DFT results

According to HSE, Y3Ta7O22 in P312 has a calculated minimum direct energy gap of 5.38 eV, a density of 7.46 g cm⁻³ and a formation energy ΔEcp relative to the most competing phases of 16 meV atom⁻¹.
At the r²SCAN level, the (001) facet of BaYZr₃Os₂SnS in No. 129 shows an electron work function of 1.28 eV.
At the r²SCAN+rVV10 level, the (112̄0) facet of Na₃SeS₂ in No. 150 (remark: may be polar) shows a surface energy per unit area of 0.48 J m⁻².
At the HSE level, Pr₂HfS₅ in No. 62 (remark: 4f levels left out) shows a calculated VBM–CBM gap of 1.79 eV.
According to HSE, LiInHfZrS₆ in No. 15 has a calculated minimum direct energy gap of 2.06 eV.
According to r²SCAN, Nb₂Fe₉Ni₃P₇ in No. 174 has a ΔEf of -0.50 eV atom⁻¹.
According to r²SCAN, AlVW₂O₁₀ in No. 81 has a V/N of 12.8 Å³ per atom.
Experimentally, PbBi2Te4 (R-3m) has a formation enthalpy of -150 kJ/mol. According to r²SCAN+rVV10, rucklidgeite (PbBi₂Te₄) in No. 166 has a ΔEf of -0.33 eV atom⁻¹.